DFT results

Sr2ZnN2 (I4/mmm), +2.25% biaxial strain in the (001) plane by GW (G0W0@PBE) => calculated electronic band gap 1.6 eV
ordered ScSe0.5S0.5 (P4/mmm, #123) by WC => density of electronic states g(E) within roughly 0.4 eV on either side of the Fermi level 0.536 states/eV per atom
HfNbC2 (P4/mmm) by r2SCAN => formation enthalpy -0.9 eV/atom
LaTe (P63/mmc) by LDA (remark: doubtful) => mean Fermi speed 3.795 10⁵ m/s
Sc6InSnC2 (Fm-3m) by PBEsol => density of electronic states g(E) within roughly 0.4 eV on either side of the Fermi level 0.355 states/eV per atom, modulus of rigidity (Hill average) 88.37 GPa, VRH Young's modulus 208.1 GPa, maximum phonon frequency at Γ (simulation cell) 533.9 cm⁻¹, mixing energy relative to Sc3InC and Sc3SnC in the Pm-3m structure -11.66 meV atom⁻¹, ν (Hill average) 0.177
ordered Ge0.5Si0.5C (P-4m2, #115) by PBEsol => modulus of rigidity (Hill average) 167.4 GPa, VRH Young's modulus 394.4 GPa, single-crystal elastic constant C11 461.4 GPa, single-crystal elastic constant C12 26.90 GPa, single-crystal elastic constant C13 127.6 GPa
TiVB2 (P4/mmm, #123) by MACE-MPA-0 (machine-learned potential) => incompressibility 238 GPa
Cu2ZnO3 (P-3m1, #164) by SevenNet-l3i5 (machine-learned potential) => formation enthalpy -0.7 eV/atom